Calculated properties

- amorphous InGaZnO_x (In/Ga/Zn molar ratio 1/2/1), In atom (bonded to 6 O; 2.78 Å from the defect) at interstitial H (charge -1; as H on metal; nearest metals Ga at 1.6 Å, Zn at 2.1 Å, In at 2.8 Å, Zn at 3.0 Å and Zn at 3.2 Å): r²SCAN (remark: not checked against measurements; a learned potential made the glass; usually not the lowest form at this charge; without the cell's charged background, about 0.2 eV higher per unit of positive charge; with the core hole its sign may differ) initial-state In 1s core-level binding energy shift relative to the In average in the defect-free film 0.64 eV, initial-state In 1s core-level binding energy shift relative to the same atom in the defect-free structure -0.05 eV